First-principles data

We ran DFT-r2SCAN on BaCuO₂ (Cmcm) and found that its Ba a-axis RMS displacement at 298 K is 0.094 Å, its u_rms(Ba) along b at 298 K is 0.081 Å, its r.m.s. amplitude of thermal vibration of Ba along the c-axis at T = 298 K is 0.126 Å, its Cu a-axis RMS displacement at 298 K is 0.083 Å, its u_rms(Cu) along b at 298 K is 0.090 Å and its r.m.s. amplitude of thermal vibration of Cu along the c-axis at T = 298 K is 0.084 Å.
When Li₄SeO₅ (C2/c) is calculated with DFT-r2SCAN, the Li a-axis RMS displacement at 298 K is 0.112 Å, the u_rms(Li) along b at 298 K is 0.108 Å, the r.m.s. amplitude of thermal vibration of Li along the c-axis at T = 298 K is 0.108 Å, the Se a-axis RMS displacement at 298 K is 0.061 Å, the u_rms(Se) along b at 298 K is 0.068 Å and the r.m.s. amplitude of thermal vibration of Se along the c-axis at T = 298 K is 0.067 Å.
When MgInAlS4 (I-4) is calculated with DFT-r2SCAN, the r.m.s. amplitude of thermal vibration of S along the c-axis at T = 298 K is 0.115 Å and the S RMS displacement ⊥ c at 298 K is 0.111 Å.
When SrNiCoF₆ (P3̄1c) is calculated with r2SCAN+U, the r.m.s. amplitude of thermal vibration of Sr along the c-axis at T = 298 K is 0.083 Å, the Sr RMS displacement ⊥ c at 298 K is 0.101 Å, the r.m.s. amplitude of thermal vibration of Ni along the c-axis at T = 298 K is 0.103 Å, the Ni RMS displacement ⊥ c at 298 K is 0.086 Å, the r.m.s. amplitude of thermal vibration of Co along the c-axis at T = 298 K is 0.110 Å and the Co RMS displacement ⊥ c at 298 K is 0.087 Å.
When CaMg2N2 (P-3m1) is calculated with DFT-r2SCAN, the r.m.s. amplitude of thermal vibration of Ca along the c-axis at T = 298 K is 0.081 Å, the Ca RMS displacement ⊥ c at 298 K is 0.079 Å, the r.m.s. amplitude of thermal vibration of Mg along the c-axis at T = 298 K is 0.073 Å, the Mg RMS displacement ⊥ c at 298 K is 0.072 Å, the r.m.s. amplitude of thermal vibration of N along the c-axis at T = 298 K is 0.078 Å and the N RMS displacement ⊥ c at 298 K is 0.070 Å.
We ran r2SCAN+rVV10 on FrRb2Au3Sb2 (R-3m) and found that its r.m.s. amplitude of thermal vibration of Sb along the c-axis at T = 298 K is 0.134 Å and its Sb RMS displacement ⊥ c at 298 K is 0.155 Å.
When YTeO3(NO3) (Cmce) is calculated with r2SCAN+rVV10, the Y a-axis RMS displacement at 298 K is 0.076 Å, the u_rms(Y) along b at 298 K is 0.106 Å, the r.m.s. amplitude of thermal vibration of Y along the c-axis at T = 298 K is 0.084 Å, the N a-axis RMS displacement at 298 K is 0.147 Å, the u_rms(N) along b at 298 K is 0.109 Å and the r.m.s. amplitude of thermal vibration of N along the c-axis at T = 298 K is 0.106 Å.
When Ba₃InCl₃F₆ (P6₃/m) is calculated with DFT-r2SCAN, the r.m.s. amplitude of thermal vibration of F along the c-axis at T = 298 K is 0.117 Å and the F RMS displacement ⊥ c at 298 K is 0.119 Å.
We ran r2SCAN+U on RbMnF₄ (P2₁/c) and found that its F a-axis RMS displacement at 298 K is 0.131 Å, its u_rms(F) along b at 298 K is 0.137 Å and its r.m.s. amplitude of thermal vibration of F along the c-axis at T = 298 K is 0.136 Å.
When Sr₃YCr₂O₈ (P1) is calculated with r2SCAN+U, the Cr a-axis RMS displacement at 298 K is 0.053 Å, the u_rms(Cr) along b at 298 K is 0.053 Å, the r.m.s. amplitude of thermal vibration of Cr along the c-axis at T = 298 K is 0.065 Å, the O a-axis RMS displacement at 298 K is 0.084 Å, the u_rms(O) along b at 298 K is 0.086 Å and the r.m.s. amplitude of thermal vibration of O along the c-axis at T = 298 K is 0.081 Å.
When CaMn3O(PO4)3 (P21/m) is calculated with r2SCAN+U, the P a-axis RMS displacement at 298 K is 0.101 Å, the u_rms(P) along b at 298 K is 0.066 Å, the r.m.s. amplitude of thermal vibration of P along the c-axis at T = 298 K is 0.072 Å, the O a-axis RMS displacement at 298 K is 0.121 Å, the u_rms(O) along b at 298 K is 0.092 Å and the r.m.s. amplitude of thermal vibration of O along the c-axis at T = 298 K is 0.103 Å.
When CuZn₂(PO₄)₂ (P1̄) is calculated with DFT-r2SCAN, the Cu a-axis RMS displacement at 298 K is 0.067 Å, the u_rms(Cu) along b at 298 K is 0.079 Å, the r.m.s. amplitude of thermal vibration of Cu along the c-axis at T = 298 K is 0.098 Å, the Zn a-axis RMS displacement at 298 K is 0.086 Å, the u_rms(Zn) along b at 298 K is 0.086 Å and the r.m.s. amplitude of thermal vibration of Zn along the c-axis at T = 298 K is 0.088 Å.
When SrAlGeH (P3m1) is calculated with DFT-r2SCAN, the r.m.s. amplitude of thermal vibration of Sr along the c-axis at T = 298 K is 0.103 Å, the Sr RMS displacement ⊥ c at 298 K is 0.094 Å, the r.m.s. amplitude of thermal vibration of Al along the c-axis at T = 298 K is 0.093 Å, the Al RMS displacement ⊥ c at 298 K is 0.085 Å, the r.m.s. amplitude of thermal vibration of Ge along the c-axis at T = 298 K is 0.112 Å and the Ge RMS displacement ⊥ c at 298 K is 0.079 Å.
We ran DFT-r2SCAN on Ba₂CaCu₃F₁₄ (C2/c) and found that its Cu a-axis RMS displacement at 298 K is 0.088 Å, its u_rms(Cu) along b at 298 K is 0.080 Å, its r.m.s. amplitude of thermal vibration of Cu along the c-axis at T = 298 K is 0.081 Å, its F a-axis RMS displacement at 298 K is 0.116 Å, its u_rms(F) along b at 298 K is 0.113 Å and its r.m.s. amplitude of thermal vibration of F along the c-axis at T = 298 K is 0.117 Å.
We ran r2SCAN+U on LiFePO4 (Pnma) and found that its P a-axis RMS displacement at 298 K is 0.068 Å, its u_rms(P) along b at 298 K is 0.069 Å, its r.m.s. amplitude of thermal vibration of P along the c-axis at T = 298 K is 0.064 Å, its O a-axis RMS displacement at 298 K is 0.090 Å, its u_rms(O) along b at 298 K is 0.089 Å and its r.m.s. amplitude of thermal vibration of O along the c-axis at T = 298 K is 0.081 Å.
We ran r2SCAN+rVV10 on C₁₀H₁₈N₂O₆Zn₂ (P2₁/c) and found that its Zn a-axis RMS displacement at 298 K is 0.113 Å, its u_rms(Zn) along b at 298 K is 0.114 Å, its r.m.s. amplitude of thermal vibration of Zn along the c-axis at T = 298 K is 0.118 Å, its C a-axis RMS displacement at 298 K is 0.121 Å, its u_rms(C) along b at 298 K is 0.118 Å and its r.m.s. amplitude of thermal vibration of C along the c-axis at T = 298 K is 0.132 Å.
When monoclinic Li₂Fe(SO₄)₂ is calculated with r2SCAN+U, the S a-axis RMS displacement at 298 K is 0.082 Å, the u_rms(S) along b at 298 K is 0.081 Å, the r.m.s. amplitude of thermal vibration of S along the c-axis at T = 298 K is 0.088 Å, the O a-axis RMS displacement at 298 K is 0.114 Å, the u_rms(O) along b at 298 K is 0.105 Å and the r.m.s. amplitude of thermal vibration of O along the c-axis at T = 298 K is 0.114 Å.
We ran DFT-r2SCAN on ZrNbP (Pnma) and found that its P a-axis RMS displacement at 298 K is 0.065 Å, its u_rms(P) along b at 298 K is 0.060 Å and its r.m.s. amplitude of thermal vibration of P along the c-axis at T = 298 K is 0.065 Å.
We ran DFT-r2SCAN on NaSr₃SbO₆ (R3̄c) and found that its r.m.s. amplitude of thermal vibration of O along the c-axis at T = 298 K is 0.081 Å and its O RMS displacement ⊥ c at 298 K is 0.088 Å.
When Ba3NiIr2O9 (P63/mmc) is calculated with r2SCAN+U, the r.m.s. amplitude of thermal vibration of O along the c-axis at T = 298 K is 0.098 Å and the O RMS displacement ⊥ c at 298 K is 0.095 Å.
When RbBa₂BiO₅ (Immm) is calculated with DFT-r2SCAN, the Bi a-axis RMS displacement at 298 K is 0.068 Å, the u_rms(Bi) along b at 298 K is 0.074 Å, the r.m.s. amplitude of thermal vibration of Bi along the c-axis at T = 298 K is 0.061 Å, the O a-axis RMS displacement at 298 K is 0.119 Å, the u_rms(O) along b at 298 K is 0.129 Å and the r.m.s. amplitude of thermal vibration of O along the c-axis at T = 298 K is 0.101 Å.
When BaGdO₂ (R3̄m) is calculated with DFT-r2SCAN, the r.m.s. amplitude of thermal vibration of Ba along the c-axis at T = 298 K is 0.078 Å, the Ba RMS displacement ⊥ c at 298 K is 0.077 Å, the r.m.s. amplitude of thermal vibration of Gd along the c-axis at T = 298 K is 0.079 Å, the Gd RMS displacement ⊥ c at 298 K is 0.063 Å, the r.m.s. amplitude of thermal vibration of O along the c-axis at T = 298 K is 0.083 Å and the O RMS displacement ⊥ c at 298 K is 0.083 Å.
When Zr₂Ga (I4/mcm) is calculated with DFT-r2SCAN, the r.m.s. amplitude of thermal vibration of Zr along the c-axis at T = 298 K is 0.077 Å, the Zr RMS displacement ⊥ c at 298 K is 0.075 Å, the r.m.s. amplitude of thermal vibration of Ga along the c-axis at T = 298 K is 0.075 Å and the Ga RMS displacement ⊥ c at 298 K is 0.078 Å.
When C2H6MgO6 (P21/c) is calculated with r2SCAN+rVV10, the C a-axis RMS displacement at 298 K is 0.129 Å, the u_rms(C) along b at 298 K is 0.134 Å, the r.m.s. amplitude of thermal vibration of C along the c-axis at T = 298 K is 0.140 Å, the O a-axis RMS displacement at 298 K is 0.129 Å, the u_rms(O) along b at 298 K is 0.156 Å and the r.m.s. amplitude of thermal vibration of O along the c-axis at T = 298 K is 0.141 Å.